- W2Zr2S5Se3 (P3m1): optB88-vdW N(E) within ~0.4 eV of EF 0.343 states/eV per atom